Calculated properties

CdGaAsS (space group R3m), In on Cd's site, in the growth that favours it most
functional: r2SCAN with HSE06 band edges
formation energy with Fermi level at valence band top (charge +1): -0.83 eV
formation energy with Fermi level at valence band top (charge 0): 0.55 eV

Sr2BiScO6 (space group P21/c), Sc on Bi's site
functional: hybrid DFT (HSE06)
transition level above valence band (0/-2): 1.34 eV
transition level below conduction band (0/-2): 2.36 eV

Ru2Ca4O9 (space group P21/c), neutral Ca vacancy defect (VCa), lattice site 2a (0 0 0), μ_Ca at the Ca-rich limit
functional: DFT (r2SCAN)
formation energy: 7.82 eV

alpha-GaPO4, Ga-site Zn (ZnGa)
functional: hybrid DFT (HSE06)
remark: further charges may be stable
transition level above valence band (0/-1): 1.23 eV
transition level below conduction band (0/-1): 5.46 eV